DFT results

SrVO₃Cl (#62), at 300 K by r2SCAN => median group velocity of heat-carrying phonons along the direction of highest thermal conductivity 3.1 km/s, median relaxation time of heat-carrying phonons along the highest-κ direction 0.67 ps
PbHfS3 (Pnma) by r2SCAN + spin-orbit coupling => undoped thermopower at 900 K with ∇T along a -319 uV/K, undoped b-axis Seebeck coefficient at 900 K -335 uV/K, S_c (undoped, 900 K) 660 uV/K
melilite-type Ba₂ZnGe₂O₇ by r2SCAN => position of the strongest Raman peak 762 cm⁻¹, Raman peak area percent (strongest line) 33, Raman scattering efficiency of the most intense mode 85 ×10⁻⁹ per cm per sr, Raman efficiency (total) 260 ×10⁻⁹ per cm per sr, orientationally averaged clamped-ion permittivity 3.14
Na₂SiO₂(OH)₂·4H₂O (#2), conduction electrons by r2SCAN + spin-orbit coupling => thermoelectric power (TEP) at 900 K with doping of 1e+18 per cubic centimetre -552 uV/K, thermoelectric power (TEP) at 900 K with doping of 1e+19 per cubic centimetre -355 uV/K, thermoelectric power (TEP) at 900 K with doping of 1e+20 per cubic centimetre -170 uV/K
Ba₃Sr₃As₄P₂ (#189) by r2SCAN+rVV10 and r2SCAN (remark: signs depend on the cell's orientation) => piezoelectric stress constant (e11) -0.14 C/m2
SrZrSiO5 (C2/c), holes by HSE06 + spin-orbit coupling => thermoelectric power (TEP) at 300 K with doping of 1e+18 per cubic centimetre 742 uV/K, thermoelectric power (TEP) at 300 K with doping of 1e+19 per cubic centimetre 544 uV/K, thermoelectric power (TEP) at 300 K with doping of 1e+20 per cubic centimetre 345 uV/K, thermoelectric power (TEP) at 300 K with doping of 1e+21 per cubic centimetre 146 uV/K
Sr₃Mo₂N₆ (strontium molybdenum nitride) (#44) by r2SCAN (remark: signs depend on the cell's orientation) => piezoelectric stress constant (e15) 0.83 C/m2, piezoelectric stress constant (e24) 0.29 C/m2, piezoelectric stress constant (e31) 0.21 C/m2, piezoelectric stress constant (e32) 0.12 C/m2, piezoelectric stress constant (e33) 1.82 C/m2
Zn₂Co₃O₈ (zinc cobalt oxide) (#186) by r2SCAN+U (remark: without LO-TO splitting) => maximum zone-center phonon frequency (no LO-TO splitting) 746 cm⁻¹
Al2VO5 (Cmcm) by r2SCAN+U => mean onsite force constant of the aluminum atoms 319 N/m, mean onsite force constant of the vanadium atoms 461 N/m, mean onsite force constant of the oxygen atoms 276 N/m
W₂NiB₂ (tungsten nickel boride) (#71) by PBEsol + spin-orbit coupling => plasma frequency 2.4 eV, Fermi-surface rms of the electron group velocity 0.29 ×10⁶ m/s, ħω_ln 26 meV, λ-weighted rms phonon frequency √⟨ω²⟩ 37 meV, λ⟨(ħω)²⟩ 310 meV², energy below which phonons contribute 50% of the EPC constant λ 21 meV
Mg2WO5 (Cmcm) by r2SCAN => largest phonon frequency in the Brillouin zone 937 cm⁻¹, ω_LO,max at Γ 916 cm⁻¹
BaYAuTeSe₂ (#63), hole carriers by r2SCAN + spin-orbit coupling (remark: The undoped crystal's own electrons and holes change the coefficient by 10 μV/K or more up to 10¹⁸ per cm³ at 900 K, and the second set's often at heavier doping and lower temperature too. Those values hang on the gap, and on giving electrons and holes the same relaxation time. r2SCAN usually makes a gap too narrow. HSE06 gives these bands a gap of 1.43 eV) => thermoelectric power (TEP) at 900 K with doping of 1e+18 per cubic centimetre 589 uV/K, thermoelectric power (TEP) at 900 K with doping of 1e+19 per cubic centimetre 416 uV/K, thermoelectric power (TEP) at 900 K with doping of 1e+20 per cubic centimetre 224 uV/K, thermoelectric power (TEP) at 900 K with doping of 1e+21 per cubic centimetre 79 uV/K